Computed values

P2 Sc3 Te1 (P6$_{3}$/mmc) | PBEsol + spin-orbit coupling | resistivity rise at 300 K 0.40 % per K | resistivity at 77 K 1.6 μΩ cm | resistivity of 8nm wire along best of three axes at 300 K 26 μΩ cm | current weighted mean free path at 300 K 15 nm | Drude lifetime at 300 K 29 fs | electronic thermal conductivity by Wiedemann Franz at 300 K 42 W/(m K)
Au1 Ge2 Pt1 Sc2 (P3m1) | r2SCAN meta-GGA | resistivity rise at 300 K 0.36 % per K | resistivity at 77 K 4.4 μΩ cm | resistivity of 8nm wire along best of three axes at 300 K 43 μΩ cm | current weighted mean free path at 300 K 9.2 nm | Drude lifetime at 300 K 13 fs | electronic thermal conductivity by Wiedemann Franz at 300 K 29 W/(m K)
TmCuAs2 (P4/nmm) | r2SCAN meta-GGA | resistivity rise at 300 K 0.35 % per K | resistivity at 77 K 4.8 μΩ cm | resistivity of 8nm wire along best of three axes at 300 K 36 μΩ cm | current weighted mean free path at 300 K 11 nm | Drude lifetime at 300 K 6.6 fs | electronic thermal conductivity by Wiedemann Franz at 300 K 29 W/(m K)
Cr3Si-type Zr$_{3}$Hg | r2SCAN meta-GGA | resistivity rise at 300 K 0.36 % per K | resistivity at 77 K 4.7 μΩ cm | resistivity of 8nm wire along best of three axes at 300 K 49 μΩ cm | current weighted mean free path at 300 K 7.1 nm | Drude lifetime at 300 K 14 fs | electronic thermal conductivity by Wiedemann Franz at 300 K 26 W/(m K)
AlB2-type magnesium diboride | r2SCAN meta-GGA | resistivity rise at 300 K 0.64 % per K | resistivity at 77 K 0.083 μΩ cm | resistivity of 8nm wire along best of three axes at 300 K 18 μΩ cm | current weighted mean free path at 300 K 18 nm | Drude lifetime at 300 K 15 fs | electronic thermal conductivity by Wiedemann Franz at 300 K 110 W/(m K)
Mg1 Sr2 Zn7 (P$\bar{4}$m2) | r2SCAN meta-GGA | resistivity rise at 300 K 0.35 % per K | resistivity at 77 K 4.3 μΩ cm | resistivity of 8nm wire along best of three axes at 300 K 27 μΩ cm | current weighted mean free path at 300 K 5.8 nm | Drude lifetime at 300 K 6.9 fs | electronic thermal conductivity by Wiedemann Franz at 300 K 35 W/(m K)
Au2 Si2 Sr1 (I4/mmm) | PBEsol + spin-orbit coupling | resistivity rise at 300 K 0.36 % per K | resistivity at 77 K 3.2 μΩ cm | resistivity of 8nm wire along best of three axes at 300 K 29 μΩ cm | current weighted mean free path at 300 K 8.8 nm | Drude lifetime at 300 K 9.5 fs | electronic thermal conductivity by Wiedemann Franz at 300 K 42 W/(m K)
LiNiH3 (Pm-3m) | r2SCAN meta-GGA | resistivity rise at 300 K 0.67 % per K | resistivity at 77 K 0.12 μΩ cm | resistivity of 8nm wire along best of three axes at 300 K 8.1 μΩ cm | current weighted mean free path at 300 K 33 nm | Drude lifetime at 300 K 35 fs | electronic thermal conductivity by Wiedemann Franz at 300 K 210 W/(m K)